r²SCAN+rVV10 predicts that a parallel bilayer of Bi2Se3 on InSe in AbbA CaBcA stacking (stacking listed bottom to top, anions in uppercase, layers strained to a common in-plane lattice constant) (remark: not checked against measurements) has an energy relative to AbbA BcAbC stacking of -2.19 meV per unit cell, an interlayer spacing between the facing atomic planes of 3.006 Å, an electrostatic potential step (vacuum above minus below) of -0.5 mV, an interlayer shear mode of rigid layers of 12.0 cm-1, an interlayer breathing mode of rigid layers of 21.2 cm-1 and an electron transfer from the lower layer to the upper of 0.52 ×10¹² cm⁻².